Relaxed structures from a DFT study of Hf on Si's site at the 90° Shockley partial in Si (Fd-3m)

They can include metastable forms and reference structures, such as a clean host or a free molecule. Learned potentials proposed many of the starting structures, and made any amorphous part.

The defect in the dipole's cell (HfSi575, charge +2), relaxed in r2SCAN:
576
Lattice="18.8602 -18.9094 0.0129 21.0645 18.9094 -0.0214 0 0 15.3992" pbc="T T T"
Si 19.64 -16.148 0.028
Si 21.829 -15.352 0.025
Si 15.072 -12.981 0.021
Si 21.73 -12.999 0.016
Si 17.295 -12.195 0.022
Si 23.914 -12.18 0.012
Si 10.552 -9.861 0.02
Si 17.26 -9.829 0.014
Si 23.871 -9.846 0.005
Si 19.485 -9.048 0.011
Si 19.514 -6.687 0.008
Si 28.272 -6.063 0.006
Si 8.257 -5.884 0.013
Si 15.068 -5.89 0.005
Si 21.742 -5.9 0.002
Si 34.751 -3.56 0.027
Si 8.182 -3.511 0.003
Si 15.166 -3.524 0.003
Si 21.846 -3.541 0
Si 3.674 -2.759 0.028
Si 17.441 -2.75 0
Hf 32.219 -1.509 0.025
Si 17.75 -0.401 0.009
Si 36.631 -0.404 0.037
Si 1.083 0.401 0.044
Si 34.383 0.413 0.038
Si 7.342 2.789 0.004
Si 20.269 2.752 0.001
Si 34.013 2.757 0.028
Si 13.749 2.896 0.014
Si 29.367 3.4 0.046
Si 22.521 3.542 -0.001
Si 15.958 3.609 0.003
Si 36.237 3.564 0.011
Si 29.38 5.81 0.024
Si 16.016 5.945 0.006
Si 22.623 5.901 0
Si 31.616 6.646 0.006
Si 18.225 6.717 0
Si 24.869 6.671 0.003
Si 24.895 9.04 0.003
Si 18.244 9.066 0.007
Si 13.84 9.817 0.022
Si 27.131 9.821 0.015
Si 20.453 9.851 0
Si 20.418 12.207 0.003
Si 27.103 12.199 0.005
Si 15.977 12.983 0.009
Si 22.628 12.994 0.001
Si 22.528 15.352 0.004
Si 18.075 16.16 0.012
Si 30.205 -2.932 0.102
Si 3.349 -0.399 0.09
Si 7.631 0.427 0.077
Si 13.808 12.152 0.055
Si 13.354 0.614 0.261
Si 11.14 0.616 1.255
Si 11.717 -3.422 1.807
Si 27.871 -0.501 1.816
Si 23.351 0.386 1.846
Si 10.582 2.867 1.759
Si 18.425 -12.978 1.945
Si 25.023 -12.962 1.924
Si 13.911 -12.235 1.947
Si 20.633 -12.194 1.94
Si 13.897 -9.846 1.934
Si 20.592 -9.839 1.934
Si 27.18 -9.823 1.903
Si 16.136 -9.051 1.942
Si 29.403 -9.102 1.924
Si 9.432 -9.041 1.945
Si 22.8 -9.046 1.933
Si 29.388 -6.781 1.931
Si 16.166 -6.676 1.941
Si 22.822 -6.695 1.928
Si 9.434 -6.636 1.933
Si 18.413 -5.899 1.935
Si 25.038 -5.922 1.92
Si 11.685 -5.821 1.871
Si 25.108 -3.568 1.924
Si 18.516 -3.536 1.935
Si 14.055 -2.697 1.907
Si 20.768 -2.745 1.922
Si 21.068 -0.396 1.904
Si 37.712 0.429 1.933
Si 23.638 2.736 1.907
Si 4.077 2.76 1.94
Si 16.972 2.761 1.932
Si 25.936 3.477 1.901
Si 6.23 3.606 1.908
Si 19.198 3.552 1.926
Si 12.715 3.73 1.918
Si 32.739 5.831 1.935
Si 19.298 5.908 1.925
Si 25.999 5.856 1.913
Si 12.735 6.037 1.927
Si 14.948 6.741 1.931
Si 21.524 6.698 1.923
Si 8.343 6.763 1.862
Si 28.272 9.02 1.937
Si 14.948 9.07 1.943
Si 21.555 9.058 1.926
Si 23.781 9.842 1.925
Si 17.141 9.863 1.925
Si 17.104 12.215 1.93
Si 23.753 12.208 1.928
Si 19.302 12.992 1.927
Si 25.977 13.005 1.929
Si 19.194 15.341 1.926
Si 21.384 16.148 1.923
Si 21.081 18.507 1.935
Si 16.329 -16.123 1.956
Si 18.533 -15.334 1.954
Si 31.573 -5.971 1.986
Si 31.457 -3.626 2.025
Si 4.829 -3.538 1.955
Si 27.327 -2.813 1.96
Si 33.664 -2.8 2.003
Si 7.053 -2.707 1.96
Si 14.535 -0.37 2.007
Si 4.479 0.414 2.009
Si 16.754 0.406 1.955
Si 30.485 2.561 1.987
Si 32.768 3.422 1.952
Si 28.261 6.615 1.954
Si 33.215 -0.36 2.077
Si 6.792 -0.341 2.112
Si 30.208 0.173 2.291
Si 11.236 -0.341 3.463
Si 26.653 0.327 3.688
Si 9.472 3.679 3.695
Si 26.085 -9.076 3.836
Si 26.082 -6.75 3.845
Si 12.79 -6.625 3.827
Si 21.84 -3.545 3.845
Si 24.066 -2.756 3.842
Si 10.656 -2.647 3.755
Si 24.385 -0.414 3.772
Si 36.664 -0.402 3.844
Si 27.026 2.668 3.844
Si 13.689 2.784 3.824
Si 20.281 2.754 3.846
Si 22.535 3.539 3.831
Si 22.634 5.903 3.84
Si 9.45 6.004 3.763
Si 18.206 6.698 3.846
Si 24.882 6.676 3.834
Si 11.643 6.768 3.849
Si 18.232 9.051 3.846
Si 24.913 9.053 3.843
Si 20.442 9.84 3.85
Si 27.145 12.247 3.848
Si 22.616 12.985 3.849
Si 22.509 15.341 3.848
Si 18.097 16.153 3.849
Si 19.652 -16.14 3.88
Si 21.838 -15.339 3.876
Si 15.082 -12.978 3.87
Si 21.735 -12.989 3.866
Si 17.303 -12.194 3.87
Si 23.927 -12.196 3.858
Si 10.548 -9.864 3.867
Si 23.885 -9.853 3.854
Si 17.266 -9.832 3.863
Si 19.49 -9.051 3.859
Si 12.776 -9.024 3.851
Si 19.518 -6.692 3.855
Si 28.299 -6.055 3.855
Si 15.052 -5.863 3.864
Si 21.742 -5.9 3.851
Si 8.32 -5.804 3.866
Si 28.316 -3.751 3.861
Si 34.791 -3.585 3.924
Si 15.125 -3.486 3.868
Si 8.306 -3.389 3.857
Si 3.648 -2.767 3.869
Si 17.42 -2.735 3.861
Si 3.333 -0.406 3.878
Si 17.733 -0.387 3.914
Si 1.1 0.41 3.861
Si 13.435 0.427 3.899
Si 20.008 0.402 3.858
Si 34.415 0.435 3.898
Si 34.021 2.779 3.872
Si 7.297 2.891 3.859
Si 29.366 3.351 3.93
Si 15.905 3.558 3.852
Si 36.246 3.572 3.86
Si 29.379 5.78 3.889
Si 15.993 5.91 3.854
Si 31.613 6.64 3.862
Si 11.633 9.087 3.855
Si 13.842 9.834 3.863
Si 27.152 9.853 3.852
Si 13.814 12.166 3.889
Si 20.408 12.196 3.852
Si 15.995 12.973 3.857
Si 30.443 -2.872 4.031
Si 7.705 0.601 4.127
Si 29.962 -0.618 4.56
Si 9.909 0.605 5.127
Si 27.73 -0.614 5.516
Si 10.448 2.849 5.628
Si 11.705 -3.43 5.74
Si 23.355 0.398 5.724
Si 8.357 6.743 5.713
Si 16.32 -16.135 5.81
Si 18.526 -15.342 5.807
Si 18.422 -12.985 5.798
Si 25.023 -12.947 5.797
Si 13.947 -12.191 5.794
Si 20.629 -12.2 5.793
Si 13.916 -9.817 5.776
Si 20.587 -9.845 5.787
Si 27.189 -9.834 5.757
Si 22.795 -9.056 5.778
Si 29.395 -9.074 5.791
Si 9.428 -9.046 5.791
Si 16.152 -9.037 5.785
Si 29.391 -6.753 5.8
Si 16.178 -6.671 5.778
Si 22.812 -6.71 5.776
Si 9.43 -6.644 5.788
Si 31.593 -6.007 5.842
Si 18.423 -5.897 5.778
Si 25.023 -5.942 5.768
Si 11.677 -5.828 5.765
Si 4.811 -3.555 5.785
Si 25.085 -3.605 5.767
Si 18.529 -3.538 5.773
Si 27.296 -2.893 5.758
Si 33.687 -2.781 5.827
Si 7.021 -2.711 5.774
Si 14.014 -2.69 5.815
Si 20.779 -2.743 5.769
Si 21.098 -0.397 5.762
Si 33.443 -0.418 5.817
Si 4.319 0.408 5.829
Si 16.597 0.413 5.838
Si 37.744 0.418 5.768
Si 23.62 2.749 5.76
Si 4.082 2.773 5.789
Si 16.96 2.756 5.778
Si 19.195 3.546 5.767
Si 25.898 3.507 5.75
Si 32.861 3.532 5.817
Si 6.239 3.628 5.803
Si 12.662 3.582 5.752
Si 12.704 5.927 5.758
Si 19.296 5.907 5.77
Si 25.984 5.877 5.762
Si 32.789 5.902 5.788
Si 28.242 6.637 5.786
Si 14.913 6.704 5.775
Si 21.526 6.688 5.766
Si 14.928 9.047 5.786
Si 21.554 9.049 5.771
Si 28.264 9.033 5.776
Si 17.135 9.828 5.77
Si 23.781 9.829 5.769
Si 17.11 12.174 5.773
Si 23.748 12.195 5.771
Si 19.3 12.987 5.776
Si 25.969 12.989 5.772
Si 19.205 15.342 5.78
Si 21.396 16.147 5.776
Si 21.131 18.513 5.774
Si 31.571 -3.689 5.893
Si 6.527 -0.375 5.886
Si 14.273 -0.33 5.943
Si 30.647 2.677 5.884
Si 31.262 0.382 6.201
Si 9.811 -0.374 7.314
Si 26.773 0.335 7.514
Si 10.403 -2.681 7.599
Si 24.456 -0.41 7.62
Si 9.466 3.671 7.587
Si 9.441 5.993 7.639
Si 19.653 -16.143 7.731
Si 21.839 -15.343 7.727
Si 15.078 -12.98 7.723
Si 21.741 -12.987 7.717
Si 17.3 -12.191 7.723
Si 23.926 -12.161 7.713
Si 10.548 -9.855 7.721
Si 17.263 -9.826 7.715
Si 23.895 -9.82 7.706
Si 12.783 -9.043 7.701
Si 19.488 -9.045 7.711
Si 26.102 -9.043 7.68
Si 12.811 -6.659 7.676
Si 19.515 -6.685 7.707
Si 26.118 -6.704 7.692
Si 8.254 -5.884 7.713
Si 15.067 -5.888 7.704
Si 21.742 -5.897 7.701
Si 28.33 -5.939 7.714
Si 28.372 -3.595 7.717
Si 34.812 -3.638 7.704
Si 8.178 -3.511 7.702
Si 15.164 -3.522 7.701
Si 21.845 -3.538 7.697
Si 3.673 -2.761 7.727
Si 24.081 -2.75 7.685
Si 17.437 -2.747 7.696
Si 17.756 -0.399 7.7
Si 36.743 -0.405 7.704
Si 20.002 0.404 7.672
Si 34.543 0.392 7.685
Si 27.03 2.692 7.653
Si 34.029 2.725 7.737
Si 7.34 2.788 7.704
Si 20.27 2.755 7.694
Si 13.75 2.896 7.712
Si 29.335 3.437 7.731
Si 22.523 3.541 7.688
Si 15.958 3.613 7.701
Si 36.238 3.567 7.721
Si 29.365 5.831 7.714
Si 22.623 5.9 7.694
Si 16.015 5.95 7.702
Si 11.646 6.733 7.679
Si 18.226 6.719 7.697
Si 24.87 6.667 7.693
Si 31.608 6.656 7.706
Si 24.894 9.037 7.698
Si 11.64 9.054 7.685
Si 18.243 9.068 7.701
Si 13.845 9.818 7.72
Si 20.454 9.848 7.698
Si 27.13 9.816 7.706
Si 20.418 12.203 7.701
Si 27.101 12.195 7.7
Si 16.012 12.939 7.696
Si 22.628 12.991 7.7
Si 22.527 15.349 7.703
Si 18.103 16.139 7.706
Si 30.582 -2.854 7.844
Si 3.361 -0.4 7.794
Si 1.107 0.405 7.754
Si 7.625 0.425 7.779
Si 13.822 12.148 7.751
Si 13.356 0.614 7.96
Si 31.133 -0.615 8.359
Si 11.141 0.614 8.953
Si 33.319 -0.61 9.393
Si 11.717 -3.42 9.507
Si 23.324 0.394 9.547
Si 10.583 2.865 9.458
Si 18.427 -12.98 9.644
Si 25.022 -12.964 9.623
Si 13.898 -12.244 9.643
Si 20.634 -12.193 9.639
Si 13.892 -9.852 9.633
Si 20.594 -9.838 9.632
Si 27.18 -9.828 9.6
Si 16.131 -9.054 9.64
Si 29.398 -9.109 9.618
Si 9.428 -9.037 9.646
Si 22.802 -9.042 9.631
Si 29.388 -6.791 9.62
Si 16.162 -6.679 9.64
Si 22.824 -6.692 9.625
Si 9.432 -6.633 9.633
Si 18.408 -5.901 9.632
Si 25.039 -5.913 9.614
Si 11.684 -5.819 9.571
Si 25.124 -3.562 9.611
Si 18.509 -3.537 9.631
Si 33.722 -2.897 9.629
Si 27.338 -2.787 9.633
Si 14.056 -2.695 9.606
Si 20.757 -2.745 9.614
Si 21.052 -0.394 9.602
Si 27.596 -0.431 9.554
Si 37.741 0.418 9.638
Si 23.625 2.742 9.607
Si 4.078 2.759 9.642
Si 16.975 2.763 9.63
Si 32.73 3.398 9.636
Si 25.918 3.488 9.602
Si 6.229 3.604 9.608
Si 19.202 3.553 9.626
Si 12.717 3.727 9.618
Si 32.723 5.814 9.627
Si 19.299 5.911 9.626
Si 25.991 5.865 9.614
Si 12.737 6.034 9.625
Si 14.95 6.74 9.632
Si 21.527 6.695 9.623
Si 8.341 6.759 9.559
Si 28.267 9.027 9.636
Si 14.95 9.069 9.643
Si 21.554 9.056 9.627
Si 17.148 9.85 9.633
Si 23.781 9.838 9.625
Si 17.115 12.194 9.632
Si 23.751 12.204 9.629
Si 19.307 12.987 9.631
Si 25.976 13 9.629
Si 19.204 15.336 9.629
Si 21.391 16.144 9.63
Si 21.099 18.504 9.644
Si 16.337 -16.133 9.654
Si 18.537 -15.335 9.655
Si 31.578 -6.027 9.707
Si 4.825 -3.541 9.657
Si 7.049 -2.709 9.662
Si 14.541 -0.368 9.705
Si 4.473 0.411 9.72
Si 16.764 0.407 9.652
Si 30.383 2.651 9.713
Si 28.251 6.628 9.653
Si 31.559 -3.708 9.769
Si 6.787 -0.343 9.817
Si 29.783 0.352 9.972
Si 11.24 -0.341 11.162
Si 34.306 0.37 11.345
Si 9.472 3.677 11.394
Si 26.081 -9.08 11.531
Si 12.774 -9.024 11.549
Si 26.076 -6.754 11.537
Si 12.79 -6.625 11.526
Si 28.29 -6.054 11.534
Si 21.732 -5.905 11.545
Si 28.307 -3.749 11.531
Si 21.823 -3.549 11.534
Si 24.041 -2.758 11.518
Si 10.656 -2.646 11.455
Si 24.296 -0.406 11.508
Si 36.591 -0.406 11.5
Si 26.516 0.363 11.458
Si 33.995 2.731 11.534
Si 13.692 2.784 11.525
Si 20.281 2.754 11.55
Si 22.535 3.538 11.54
Si 36.221 3.547 11.543
Si 22.634 5.903 11.545
Si 9.45 6.001 11.46
Si 24.882 6.676 11.542
Si 11.643 6.763 11.546
Si 11.634 9.081 11.548
Si 24.912 9.053 11.547
Si 19.65 -16.144 11.581
Si 21.836 -15.343 11.577
Si 15.067 -12.997 11.562
Si 21.732 -12.993 11.565
Si 17.291 -12.206 11.565
Si 23.924 -12.199 11.557
Si 10.547 -9.865 11.566
Si 23.881 -9.857 11.551
Si 17.259 -9.842 11.56
Si 19.483 -9.057 11.556
Si 19.51 -6.698 11.551
Si 15.052 -5.863 11.563
Si 8.319 -5.804 11.568
Si 34.815 -3.619 11.554
Si 15.126 -3.486 11.567
Si 8.306 -3.389 11.558
Si 3.647 -2.77 11.576
Si 17.42 -2.735 11.561
Si 3.321 -0.41 11.594
Si 17.735 -0.387 11.618
Si 1.082 0.404 11.583
Si 13.439 0.427 11.598
Si 20.012 0.402 11.568
Si 26.988 2.692 11.563
Si 7.298 2.888 11.559
Si 15.908 3.556 11.552
Si 29.358 5.821 11.608
Si 15.996 5.909 11.556
Si 31.606 6.64 11.557
Si 18.208 6.698 11.553
Si 18.232 9.052 11.559
Si 13.848 9.813 11.577
Si 20.443 9.839 11.555
Si 27.151 9.852 11.557
Si 13.824 12.14 11.601
Si 20.406 12.196 11.559
Si 27.145 12.246 11.551
Si 16.004 12.946 11.571
Si 22.615 12.983 11.555
Si 22.507 15.34 11.556
Si 18.102 16.157 11.556
Si 30.434 -2.867 11.68
Si 29.32 3.422 11.659
Si 7.706 0.599 11.828
Si 29.913 -0.613 12.145
Si 9.912 0.605 12.826
Si 27.717 -0.626 13.192
Si 10.449 2.85 13.328
Si 25.035 -3.62 13.442
Si 11.708 -3.43 13.44
Si 27.232 -2.901 13.402
Si 33.666 -2.793 13.446
Si 33.423 -0.323 13.369
Si 8.357 6.74 13.409
Si 16.3 -16.141 13.498
Si 18.512 -15.353 13.501
Si 18.41 -12.994 13.494
Si 25.021 -12.949 13.495
Si 13.939 -12.202 13.487
Si 20.619 -12.209 13.491
Si 20.577 -9.854 13.484
Si 13.912 -9.825 13.472
Si 27.186 -9.837 13.451
Si 22.784 -9.067 13.474
Si 29.397 -9.081 13.482
Si 9.429 -9.047 13.493
Si 16.148 -9.043 13.483
Si 29.382 -6.758 13.478
Si 16.176 -6.675 13.477
Si 22.796 -6.721 13.471
Si 9.432 -6.645 13.489
Si 25.004 -5.957 13.457
Si 31.591 -6.01 13.545
Si 18.421 -5.9 13.477
Si 11.678 -5.828 13.465
Si 4.814 -3.556 13.488
Si 18.528 -3.541 13.475
Si 7.023 -2.711 13.476
Si 14.017 -2.691 13.516
Si 20.778 -2.746 13.471
Si 21.086 -0.398 13.488
Si 4.321 0.408 13.532
Si 16.598 0.412 13.541
Si 23.337 0.399 13.473
Si 37.638 0.404 13.464
Si 23.616 2.749 13.476
Si 4.081 2.771 13.489
Si 16.961 2.754 13.48
Si 19.196 3.544 13.472
Si 25.893 3.513 13.479
Si 32.847 3.507 13.486
Si 6.239 3.626 13.502
Si 12.663 3.582 13.452
Si 12.704 5.927 13.459
Si 19.297 5.904 13.475
Si 25.982 5.882 13.478
Si 32.782 5.886 13.477
Si 28.238 6.65 13.512
Si 14.916 6.696 13.481
Si 21.526 6.688 13.47
Si 14.932 9.037 13.496
Si 21.555 9.049 13.475
Si 28.262 9.04 13.49
Si 17.132 9.835 13.487
Si 23.781 9.83 13.473
Si 17.102 12.187 13.495
Si 23.749 12.196 13.474
Si 19.294 12.994 13.484
Si 25.97 12.989 13.475
Si 19.193 15.351 13.487
Si 21.387 16.15 13.486
Si 21.065 18.509 13.485
Si 31.479 -3.679 13.595
Si 6.528 -0.376 13.589
Si 14.273 -0.33 13.644
Si 30.627 2.664 13.56
Si 31.149 0.345 13.845
Si 9.815 -0.373 15.012
Si 26.868 0.3 15.239
Si 10.406 -2.681 15.298
Si 24.508 -0.42 15.339
Si 9.467 3.673 15.287
Si 9.44 5.995 15.339
Si 26.075 -9.088 15.378
Si 12.786 -9.046 15.4
Si 26.06 -6.763 15.386
Si 12.813 -6.661 15.376
Si 28.115 -3.759 15.386
Si 24.083 -2.754 15.386
Si 19.993 0.402 15.388
Si 27.058 2.67 15.362
Si 11.645 6.735 15.378
Si 11.635 9.058 15.385
